DFT results

Within HSE06, InNb3O9 in Cc is found to have a calculated energy band gap of 3.80 eV.
The (311̄) surface plane of Ba₂LaRuO₆ in C2/m was studied in r²SCAN, where its γ_surf equals 0.97 J/m².
Within r²SCAN, Li5Ti3O8 in R-3m is found to have a crystallographic density Dx of 3.60 g/cc, an energy above the lowest-energy combination of other phases of 25 meV atom⁻¹, a cohesive energy Ec of 5.64 eV atom⁻¹ and a density of states at the Fermi level of 0.15 per eV per atom.
Within r²SCAN, Ti₃GaC in Pm3̄m is found to have a calculated energy band gap of 0.00 eV.
IrO₂ in P4₂/mnm was studied in PBEsol, where its incompressibility equals 299 GPa.
Within r2SCAN+rVV10, Ca₃InP₃ in Pnma is found to have a rigidity modulus of 35 GPa and an E of 86 GPa.
When LaSi3N5 (P212121) is measured, the Young's modulus is 246 GPa (ceramic). LaSi₃N₅ in P2₁2₁2₁ was studied in r²SCAN, where its rigidity modulus equals 102 GPa and its E equals 257 GPa.
Dy2InTe in P63/mmc was studied in r²SCAN, where its incompressibility equals 57 GPa.
Within r2SCAN+rVV10, the (100) surface of ScZr2In in P4/mmm is found to have a γ_surf of 1.70 J/m².
The (011̄8) surface plane of Cu₃Al₂ in R3̄m was studied in r²SCAN, where its γ_surf equals 1.35 J/m².
The (201̄) surface plane of Nb₂PdTe₆ in C2/m was studied in r2SCAN+rVV10, where its γ_surf equals 0.20 J/m².
Within r2SCAN+rVV10, Ga₃₂P₃₂O in Cm (no spin) is found to have a volume per atom of 20.0 Å³/atom.
Bi₂Ge₂O₇ in C2/m was studied in HSE06, where its minimum vertical separation between the two lowest conduction bands near the CBM (HSE06, up to 5 eV) equals 1.55 eV.
Within HSE06, Nd3AgSiS7 in P63 is found to have a formation energy from the elements of -1.70 eV atom⁻¹.
monoclinic Gd₂MoO₆ was studied in r2SCAN+U, where its formation energy from the elements equals -3.12 eV atom⁻¹.
Within HSE06, Sc₁₆SnGe₁₅O₅₆ in R3̄m is found to have a calculated E_gap with SO coupling of 5.52 eV.